Computed values

- monoclinic ZrO2 [P2_1/c, monoclinic], complex formed by Zr-site Sc and O-site F, charge-state-specific ground-state geometry: HSEsol (remark: not checked against measurements) lowest principal value of the elastic dipole (positive if it expands the crystal) (charge 0) -3.2 eV, middle principal value of the elastic dipole (positive if it expands the crystal) (charge 0) 0.0 eV, highest principal value of the elastic dipole (positive if it expands the crystal) (charge 0) 1.3 eV
- monoclinic HfO2 [P21/c], Mg on Hf's site next to Sc on Hf's site, in its lowest form at each charge: HSE06 hybrid DFT (remark: the pair may not be bound; not checked against measurements) change in formation energy at a hydrostatic volume change of -1.5% (charge -3, Fermi level at the valence band top) 89 meV, change in formation energy at a hydrostatic volume change of +1.5% (charge -3, Fermi level at the valence band top) -47 meV, change in formation energy at -2% biaxial strain in the (001) plane (charge -3, Fermi level at the valence band top) 280 meV, change in formation energy at +2% biaxial strain in the (001) plane (charge -3, Fermi level at the valence band top) -214 meV, change in formation energy at -1% strain under uniaxial stress along [100] (charge -3, Fermi level at the valence band top) 135 meV, change in formation energy at +1% strain under uniaxial stress along [100] (charge -3, Fermi level at the valence band top) -131 meV
- sapphire (Al2O3), Ru interstitial, charge +1, spin 1/2, about Ci symmetry, nucleus: Al with 6 O at 1.84 to 1.97 Å, 3.67 Å from the atom with the most spin, mean of 2 alike: DD-PBE0 on HSE06 geometries (remark: the sign means little, as η is near 1) quadrupole coupling eQVzz/h of ²⁷Al -2.48 MHz
- amorphous oxide with a metal composition of In:Ga:Zn = 1:4:1, O atom (bonded to 2 Ga and 1 Zn at 1.87 to 2.04 Å), defect-free quenched configuration #5: r2SCAN with semicore states (remark: such values missed their lab check; a learned potential made the glass) quadrupole coupling C_Q of ¹⁷O -3.41 MHz
- a-HfO2/a-InGa3Zn2O8 stack, O atom (bonded to 1 H at 0.97 Å and 2 Hf at 2.15 to 2.18 Å; bonded to the added H; 0.1 Å into the amorphous InGa3Zn2O8 from the interface) at an O vacancy with added 2 H (charge +4; 1.0 Å into the amorphous HfO2 from the interface) in a stack: HSE06 ΔSCF (remark: atoms' shifts narrowly missed their lab check; one small model of the interface; includes a wider rearrangement of the stack; the passivant doesn't stay bonded at the defect) core-level O 1s binding-energy shift (relative to the same atom without the defect) 2.63 eV
- α-cristobalite SiO2(101) surface with 4.9 single silanol groups per nm², W atom (in Cl2H2O2W; bonded to 2 O and 2 Cl, and to 2 O of the surface) of the adsorbed product of the step O-WCl3(OH)* + H2O → O-WCl2(OH)2* + HCl (earlier: WCl5 binds at O-H and loses Cl as HCl, then H2O replaces the grafted group's Cl with OH, releasing HCl), adsorbed at a surface density of 0.61 × 10¹⁴ per cm²: r2SCAN+rVV10 (remark: the product may have lower forms) height above the adsorbate-free surface's top heavy atom 1.2 Å
- Ga segregated at the Σ3 (112)[1-10] symmetric tilt grain boundary in fcc Cu, areal solute density 1/0.63 nm⁻²: RPBE (remark: only its sign in r2SCAN was checked against measurements) Rice-Wang change in the work of separation per solute atom (negative if embrittling) (solute at its most stable site on either fracture surface) -0.32 eV
- a Ge dangling bond (backed by two Ge and one O) near the interface of HfO2 on Ge(001), 0.4 Å into the Ge from interface 2, the lower (001) face of Ge against HfO2, total charge 0, reaction: Ge-H + H2O → Ge-OH + H2: RPBE (remark: one path at one site in one model; an end point may not be fully relaxed; may include a change elsewhere in the stack; more than one step, with one saddle converged; no saddle lies above both ends; not checked against measurements) energy of the transition state relative to the neutral passivated site alone and H2O in the gas 0.97 eV
- bixbyite In2O3 [Ia-3], N on O's site, net spin 2 μB at charge +3 and 1 μB at charge +2: HISS (remark: the host also self-traps holes; such barriers missed their lab check, and real ones can be far lower) classical capture barrier from the configuration-coordinate curves (hole capture at charge +2) 0.02 eV, Marcus capture barrier (hole capture at charge +2) 0.02 eV
- excess bromine atom in a-Ti37Al27C36, in one cell, at the highest saddle of the easiest endless path, with nearby atoms Al 2.35, Ti 2.44, Al 2.60, Ti 2.64, Al 2.69 Å away: r2SCAN meta-GGA (remark: a learned potential made the glass) Bader charge of Br -1.09 e, rough partial volume of Br 28.8 Å³, largest displacement of a host atom (one of Al) 1.66 Å
- (110) face of GaAs with no preadsorbed species, etch step (*As)2(*AsH)GaBr → the surface without it + GaBr(g) (GaBr leaving; once the site has reacted with 1 HBr), periodic slab with a lateral area of 1.35 nm²: HSE06-D3(BJ)//r2SCAN+rVV10 (remark: a structure isn't fully relaxed; it's only for a move to another site; its electronic state is in doubt; its k-points omit Γ, so the gap may be too wide; the saddle may be that of another motion) computed gap of the thin slab with its surface states (at the transition state) 0.40 eV
- c-Si, complex formed by a substitutional Ga dopant and a substitutional Au dopant, spin-polarized, total moment 1 μB at charge state -1 and 0 μB at charge state -2: DD-r2SCAN (remark: such values missed their lab check) relaxation energy (charge -1, from the geometry of charge -2) 0.14 eV, Huang Rhys factor (charge -1, from the geometry of charge -2) 8.8, effective phonon energy (charge -1, along the -1/-2 configuration coordinate) 15 meV, relaxation energy (charge -2, from the geometry of charge -1) 0.13 eV, Huang Rhys factor (charge -2, from the geometry of charge -1) 8.5, effective phonon energy (charge -2, along the -1/-2 configuration coordinate) 15 meV
- a free-standing (001) film of 6 cation layers cut from polar orthorhombic (Pca21) ZrO2, polar axis c, 1×2 cell, with 2 × (OH⁻ added on the positive face and H⁺ added on the negative face), doped with 1 Ce for Zr per 53 Å² cell, dopants in the middle layers: r2SCAN+rVV10 (remark: not checked against measurements; sensitive to the arrangement of H; the k-mesh can miss a band edge) ionisation energy (polarization's positive face) 6.83 eV, ionisation energy (polarization's negative face) 5.70 eV, electron affinity (polarization's positive face) 4.67 eV, electron affinity (polarization's negative face) 3.54 eV, computed band gap (counting any surface states) 2.2 eV
- amorphous In-Ga-Zn oxide (In:Ga:Zn = 5:1:6), O atom (bonded to 2 In and 1 Ga; 3.75 Å from the defect) at an O vacancy with one H 3.3 Å away (charge -1; as H on metal; the missing O was bonded to 2 In and 2 Zn; the metals nearest to the vacant site are In at 1.6 Å, Zn at 1.8 Å, Zn at 2.0 Å, Zn at 2.3 Å and Zn at 3.6 Å): r2SCAN meta-GGA (remark: such values missed their lab check; a learned potential made the glass; it may ionize in a larger cell; metals trap two of the electrons, and in HSE06 such forms are almost never as stable as charge +1) quadrupole coupling C_Q of ¹⁷O -5.59 MHz, field-gradient asymmetry η 0.64
- single H substituting for one O in amorphous In–Sn oxide of composition In:Sn = 9:1, site average: HSE06 hybrid DFT (remark: a learned potential made the glass; not checked against measurements) reaction energy per H of filling the vacancy from H2 gas (negative if favourable) (charge 0 when empty and +1 when filled, Fermi level at the conduction band minimum) -0.78 eV, reaction energy per H of filling the vacancy from H2 gas (negative if favourable) (charge +2 when empty and +1 when filled, Fermi level at the conduction band minimum) 0.16 eV
- amorphous InGaZnO4 with 6.9 OH per nm², C atom (bonded to 3 H and C; one of 6 alike) of intact adsorbed SiH2(NHtBu)2, coverage 0.43 per nm²: r2SCAN ΔSCF on r2SCAN+rVV10 geometries (remark: not checked against measurements; one small patch, and a learned potential made the glass; the surface is metastable, as it has a lower form; a bond of the surface opens) core-level C 1s binding-energy shift (relative to C bonded to 3 H and C in gaseous SiH2(NHtBu)2) -0.50 eV, initial-state part of the C 1s shift (relative to C bonded to 3 H and C in gaseous SiH2(NHtBu)2) 0.04 eV, final-state (screening) part of the C 1s shift (relative to C bonded to 3 H and C in gaseous SiH2(NHtBu)2) -0.54 eV